First-principles data

We ran GGA-PBEsol on randomly placed interstitial F atoms in CuAl2 (space group I4/mcm) (6.2 per 100 lattice sites) and found that its d_min(F–F) is 4.25 Å, its d_min(F–Cu) is 3.16 Å, its d_min(F–Al) is 1.78 Å, its d_min(Cu–Cu) is 2.43 Å, its d_min(Cu–Al) is 2.46 Å and its d_min(Al–Al) is 2.62 Å.

We ran GGA-PBEsol on randomly placed F atoms on Si sites in ZrSi2 (space group Cmcm) (5.9 per 100 lattice sites, or 9% of the Si sites) (remark: many defects may have changed form on relaxing) and found that its d_min(F–F) is 2.36 Å, its d_min(F–Zr) is 2.11 Å, its d_min(F–Si) is 1.81 Å, its d_min(Zr–Zr) is 3.18 Å, its d_min(Zr–Si) is 2.62 Å and its d_min(Si–Si) is 2.29 Å.